Calculated properties

formula  space group  method  quadrupole coupling size (H) [MHz]  highest NQR line (H) [MHz]
Ca2BN2H  Pnma  DFT (r2SCAN)  0.0021  0.002